Simulation summary

Calculations on the reaction CuI* → Cu* + I* on Al/Cu-terminated θ-CuAl2(101) with harmonic transition-state theory on r²SCAN+rVV10//rev-vdW-DF2 (remark: the same calculation in rev-vdW-DF2 missed its lab check on barriers) yield a log10 of the forward rate constant in s⁻¹ (200 °C) of 11.6, a log10 of the forward rate constant in s⁻¹ (300 °C) of 11.7, a log10 of the forward rate constant in s⁻¹ (400 °C) of 11.7, a log10 of the backward rate constant in s⁻¹ (300 °C, per site at unit coverages) of 10.9 and a log10 of the reaction probability per collision from the gas (300 °C) of 0.0.

With r²SCAN on r²SCAN+rVV10 geometries, we obtain for a Cl atom (bonded to 2 In of the surface) of reacted TaCl5 (split into Cl4Ta (on In and O) and Cl (on In)) on adsorbate-free In$_2$O$_3$(111) in the bixbyite structure (surface coverage 0.56 nm⁻²) (remark: other products may be lower) a Bader charge of Cl (ground state) of -0.62 e, a Bader charge of Cl (with the core hole, counting its charge) of 0.04 e and an adsorbate's gain of Bader electrons with the core hole (which overstates the charge transfer) of 0.27.

Calculations on a C atom (in C8H17Cu2N2; bonded to 2 N and C) of the adsorbed product of the step O-H* + [Cu(iPr-amd)]2 → O-Cu2(iPr-amd)* + HiPr-amd (iPr-amd = N,N'-diisopropylacetamidinato) on (0001)-oriented α-Al$_2$O$_3$ with its surface hydroxylated to 15.3 bridging OH per nm² (surface coverage 0.73 nm⁻²) with r²SCAN ΔSCF on r²SCAN+rVV10 geometries (remark: its lab check passed, but had no case like this; the product may have lower forms; less sure, as electrons probably drifted into a level that the hole pulls down) yield a core-level C 1s binding energy (from the vacuum level of the adsorbate-free surface, calibrated to one measured line) of 290.64 eV.

Calculations on the gas-phase conversion of Zr(NH$_2$)Cl$_3$ to Zr(NH$_2$)$_2$Cl$_2$ via protonolysis by NH$_3$ with release of HCl with ωB97X-D3(BJ) yield a Zr-N distance (new bond in the first product) of 2.01 Å, a Zr-N Mayer bond order (new bond in the first product) of 1.10, a Hirshfeld charge on the Zr in the first product of 0.71 e, a H-Cl distance (new bond in the second product) of 1.28 Å and a H-Cl Mayer bond order (new bond in the second product) of 0.99.

With PBEsol + harmonic transition-state theory on rescaled r²SCAN geometries and vibrations, we obtain for Cl$_\text{i}$ diffusion in iridium monosilicide in Pnma, orthorhombic (direction of minimum diffusion coefficient: [100]) (remark: not checked against measurements; the small cell strains the interstitial, raising its energy; the small cell strains the saddle, raising its energy; most of the impurity would be trapped at vacancies, so a measured diffusivity would be lower) a log10 of the diffusivity in m²/s (100 °C) of -24.8, a log10 of the diffusivity in m²/s (400 °C) of -16.8, a log10 of the diffusivity in m²/s (800 °C) of -13.0, an activation energy of diffusion (Arrhenius slope at 400 °C) of 1.34 eV and a log10 of the diffusion prefactor D0 in m²/s (400 °C) of -6.7.

With r²SCAN-D4//ωB97X-D3(BJ), we obtain for the gas-phase dissociative electron attachment e⁻ + W(CO)5(NCMe) → W(CO)4(NCMe)⁻ + CO (NCMe: acetonitrile) (remark: not checked against measurements) a thermochemical threshold energy at 0 K of 0.21 eV.

Calculations on Cr$_\text{Al}$ in wurtzite aluminum nitride in P6$_3$mc, hexagonal (charge -1, spin 2, about C3v symmetry, nucleus: Al with 4 N at 1.83 to 1.91 Å, 3.12 Å from the atom with the most spin, mean of 6 alike) with HSE06 yield a quadrupole coupling eQVzz/h of ²⁷Al of -5.06 MHz, a field-gradient asymmetry η of 0.36, a net spin on the atom (in its Voronoi cell) of 0.019 electrons, a net s spin on the atom (in its PAW sphere) of 0.002 electrons, a net p spin on the atom (in its PAW sphere) of 0.003 electrons and a net d spin on the atom (in its PAW sphere) of 0.003 electrons.

Calculations on Ni$_\text{Ti}$ in anatase titanium dioxide with r2SCAN yield a local moment on the Ni atom (charge +4, in its PAW sphere) of 1.43 μB.

Calculations on CoCp2 adsorbed on aminated monoclinic HfO2(001), with 3.8 bridging NH2 and 3.8 bridging OH per nm² (coverage 0.95 × 10¹⁴ cm⁻², molecular state) with rev-vdW-DF2//r²SCAN+rVV10 (remark: not checked against measurements; the surface is metastable, as it has a lower form) yield an adsorption energy (negative if bound) of -0.52 eV.

Calculations on the B$_\text{Ga}$-Fe$_\text{Ga}$ associate in wurtzite gallium nitride (charge +1, spin 3, about C1 symmetry, nucleus: B with 3 N at 1.52 to 1.53 Å, part of the defect, 3.16 Å from the atom with the most spin) with r²SCAN on HSE06 geometries (remark: a state with opposed spins is lower; not HSE06's ground state; in a test radical the isotropic part was over 25% off the all-electron value) yield an isotropic ¹¹B hyperfine coupling a of 1.26 MHz and an axial ¹¹B hyperfine coupling b (A∥ = a + 2b) of 0.62 MHz.

With RPBE, we obtain for 3-atom Sn cluster on the Rh(111) surface (unreacted with the surface) (remark: the same calculation in r2SCAN+rVV10 missed its lab check) an energy of the heaped or upright form less the flat-lying form of 2.07 eV.

With PBEsol, we obtain for the band of the rock of CH3 bonded to C (the highest in wavenumber of 3 such; one mode per cell) at the reacting site after the step O-SiMe3* + AlMe2(OiPr) → O-AlMe(OiPr)* + SiMe4 (earlier: SiMe3(NMe2) binds at O-H and loses NMe2 as HNMe2) on α-cristobalite SiO$_2$(101) with a single-silanol density of 4.9 nm⁻² (in-plane cell area of 1.6 nm²) (remark: such values missed their lab check in r2SCAN+rVV10; the product may have lower forms) a harmonic wavenumber of 1151 cm-1.

With RPBE on rescaled r²SCAN geometries, we obtain for an additional F atom in a-Ru$_{72}$B$_{28}$ (one cell, most stable site, distances to neighboring Ru atoms 2.11, 2.13, 2.25 and 2.57 Å, without ZPE correction) (remark: not checked against measurements; a most stable site has a host atom moved to another place, and a lower one may have been missed; a learned potential made the glass) a solution energy at the most stable site (per atom, from F2 gas) of -0.45 eV.

Calculations on the Σ99 (771)[1-10] symmetric tilt grain boundary in fcc Cu (0 K tensile test along the GB normal without lateral cell relaxation, 450 eV cutoff, 66-site bicrystal with a minimum width of 2.5 Å and a boundary every 12 Å) with PBEsol (remark: not checked against measurements; a lower structure of the boundary exists) yield a last normal stress before it first gives way of 9.9 GPa.

Calculations on the first intermediate in the aqueous oxidation of the Si-Si bond of Si(SiH3)F2-SiH3 (a cluster model of silicon) by HO2⁻ (1 further explicit water, etchant at 1 mol/L, multistep oxidation; at this point: adduct) with ωB97M-V/SMD//B3LYP-D4 yield a Si-Si Wiberg bond order (bond to the leaving group) of 0.93, an intrinsic atomic orbital charge on the central Si of 1.15 e, an intrinsic atomic orbital charge on the leaving Si of 0.34 e and a Si-O Wiberg bond order (new bond) of 0.27.

With PBEsol ΔSCF on r²SCAN+rVV10 geometries, we obtain for a Cl atom (bonded to Si; accepting an H bond from O) of intact adsorbed SiCl4 on (-111)-oriented monoclinic ZrO$_2$ after surface hydroxylation (4.5 × 10¹⁴ OH/cm² in bridging sites) (surface coverage 0.75 nm⁻²) (remark: its lab check passed, but had no case like this; partly dissociated, with a bond stretched by over 18%; a bond of the surface opens) a core-level Cl 2p3/2 binding energy (from the vacuum level of the adsorbate-free surface, calibrated to one measured line) of 203.36 eV.

With PBE0-D3(BJ)//ωB97X-D3(BJ), we obtain for the post-reaction complex for the gas-phase ligand metathesis WH$_2$Cl$_4$ + AlH$_3$ → WH$_3$Cl$_3$ + AlH$_2$Cl (multiplicity = 1) (remark: not checked against measurements) an enthalpy at 298 K relative to the separated reactants of -234.5 kJ/mol.

With ωB97X-D3(BJ), we obtain for the transition state of the gas-phase protolysis Ru(C2H5)Cp(CO)2 + HBr → RuCpBr(CO)2 + C2H6 (singlet channel, step 2 out of 2) a H-C distance (bond that the reaction forms) of 1.13 Å and a H-C Mayer bond order (bond that the reaction forms) of 0.80.

Calculations on Os diffusing by the vacancy mechanism in silver in Fm-3m, cubic (substituting for Ag, as a complex with a vacant Ag site) with RPBE on r²SCAN geometries (remark: the same calculation in r2SCAN missed its lab check on differences between solutes) yield an activation energy of diffusion with equilibrium vacancies of 1.98 eV and an activation energy of diffusion at a fixed vacancy concentration of 1.35 eV.

With rev-vdW-DF2, we obtain for Zr_Ni in FM Ni(111) (site depth 4.0 Å) a height of Zr above the clean surface's top atoms of -3.93 Å, a displacement of Zr from the lattice site of 0.08 Å, a distance from Zr to the nearest Ni of 2.51 Å, a Bader charge of Zr of 1.38 e, a change in the slab's magnetic moment of -3.9 μB and a largest displacement of a host atom of 0.18 Å.

With r²SCAN+rVV10//rev-vdW-DF2, we obtain for adsorbed C$_2$H$_5$ on Al/Cu-terminated η2-CuAl(001), axes b < c < a (in-plane cell area 1.23 nm²) (remark: not checked against measurements; the surface itself rearranges; a forced packing, past saturation) a mean formation energy per adsorbate (8.9 per nm², against CH4(g) and H2(g)) of 1.65 eV.

With HSE06-D3(BJ)//r²SCAN+rVV10 with a ωB97M-V cluster correction, we obtain for the etch step (*Ge)(*Si)Ge(OH)2 + H2O(g) → (*Si)Ge(OH)3 + *GeH (H2O breaking the Ge-Ge back bond; once the site has reacted with 1 H2O) on Si0.5Ge0.5(100)-(2×1), with one H on each dimer atom (at the Ge that starts bonded to O at 1.79, O at 1.80, Si at 2.40 and Ge at 2.44 Å, whose 2.44 Å bond breaks, 1.22 nm² cell) (remark: not checked against measurements; one random arrangement of the alloy) an adsorption energy before reaction (negative if bound) of -0.46 eV and a reaction energy (from the separated reactants to the product) of 0.24 eV.

Calculations on an In atom (bonded to 5 O at 2.07 to 2.23 Å) in a-InGaZnO (In:Ga:Zn = 5:1:6) (pristine structure from quench run 6) with LAK on r²SCAN geometries (remark: such values missed their lab check, which had only other elements; a learned potential made the glass; the sign means little, as η is near 1) yield a quadrupole coupling C_Q of ¹¹⁵In of 276 MHz.

With LAK on r²SCAN geometries, we obtain for an In atom (bonded to 5 O at 2.05 to 2.39 Å) in a-InGaZnO (In:Ga:Zn = 1:4:1) (pristine structure from quench run 8) (remark: such values missed their lab check, which had only other elements; a learned potential made the glass) a quadrupole coupling C_Q of ¹¹⁵In of -195 MHz.

With RPBE//r²SCAN+rVV10, we obtain for the reaction Ru(EtCp)2 → Ru(EtCp)* + EtCp* (dissociative adsorption) on clean (111) surface of Ir (A = 1.02 nm² per surface cell) (remark: not checked against measurements) a reaction energy (from the separated reactants to the product) of 0.15 eV and a reaction energy (from the separated reactants to the product, at the best site found) of 0.12 eV.

Calculations on the reaction Ru(acac)2(CO)2* → Ru(CH3C(O)CC(CH3)O)(acac)(CO)2* + H* on Al-terminated RuAl(100) precovered with 11.2 H per nm² (1.61 nm² cell, acac: acetylacetonate) with optB88-vdW//rev-vdW-DF2 (remark: the same calculation in rev-vdW-DF2 missed its lab check on clean surfaces' barriers; the barrier may be far too high, as the path may not begin at the reactant's lowest pose; any barrier to entering the layer is left out) yield an energy of the transition state relative to the gas-phase reactant of -3.30 eV.

Calculations on In on C's site in Ti3SiC2 in P63/mmc with PBEsol on r²SCAN geometries (remark: not checked against measurements) yield a solution energy (against bulk In and diamond) of 7.41 eV.

Calculations on a Ga atom (with a share of the trapped electrons; neighbours O at 1.92, 1.92, 2.11 and 2.27 Å; nearest metal Ga at 2.43 Å; 1.69 Å from the defect) at an O vacancy holding one H (charge -1; as H on metal; the missing O was bonded to 3 Ga and 1 Zn; nearest metals Ga at 1.6 Å, Ga at 1.7 Å, Ga at 2.3 Å, Zn at 2.6 Å and Ga at 3.4 Å) in amorphous gallium-zinc oxide (5:1 Ga:Zn) with HSE06 ΔSCF on r²SCAN geometries (remark: not checked against measurements; a learned potential made the glass; metals trap two of the electrons; without the cell's charged background, about 0.2 eV higher per unit of positive charge) yield a core-level Ga 2p binding-energy shift (relative to its element's mean in the defect-free film) of -0.70 eV.

With r2SCAN, we obtain for a Zn atom (bonded to 4 O; 3.27 Å from the defect) at interstitial H (charge -1; as a hydroxyl; nearest metals Zn at 2.5 Å, Ga at 2.5 Å, Ga at 2.6 Å, Zn at 2.9 Å and Ga at 3.1 Å) in amorphous In-Ga-Zn oxide (In:Ga:Zn = 1:2:1) (remark: such values missed their lab check; a learned potential made the glass; it may ionize in a larger cell; metals trap two of the electrons, and in HSE06 such forms are almost never as stable as charge +1; includes a lasting rearrangement of the glass) a quadrupole coupling C_Q of ⁶⁷Zn of 17.1 MHz and a field-gradient asymmetry η of 0.59.

Calculations on Si$_\text{B}$ in h-boron nitride in P6$_3$/mmc, hexagonal (at the measured lattice, charge 0, spin 1/2, about C3v symmetry, nucleus: Si with 3 N at 1.69 Å, part of the defect and with the most spin) with PBEsol on HSE06 geometries yield a net spin on the atom (in its Voronoi cell) of 0.548 electrons.

Calculations on the reaction Ti(CH3)(Cp)* → Ti(CH3)* + (Cp)* on Si/Ti-terminated Ti5Si3(0001) with optB88-vdW//rev-vdW-DF2 (remark: the same calculation in rev-vdW-DF2 missed its lab check; the program warned about an electronic state; the saddle has no imaginary mode on a rigid slab) yield an activation barrier from the adsorbed reactant of 0.80 eV.

Calculations on an O vacancy holding one H in amorphous In-Y oxide (In:Y = 5:1) with HSE06 (relaxed in HSE06) (remark: a learned potential made the glass; not checked against measurements) yield a standard deviation over sites of the reaction energy per H of filling the vacancy from H2 gas (charge +2 when empty and +1 when filled, Fermi level at the conduction band minimum) of 0.25 eV.